Computed values

We ran DD-PBE0 on HSE06 geometries on a Ge self-interstitial in zinc-blende SiGe in F-43m, cubic (an ordered alloy, charge +1, spin 1/2, about Cs symmetry, nucleus: Ge with 4 Ge at 2.44 to 2.60 Å and 1 Si at 2.47 Å, part of the defect, 2.47 Å from the atom with the most spin) (remark: this charge is never the stable one; the isotropic part lacks core polarization) and found that its isotropic ⁷³Ge hyperfine coupling a is -33.3 MHz and its axial ⁷³Ge hyperfine coupling b (A∥ = a + 2b) is -1.49 MHz.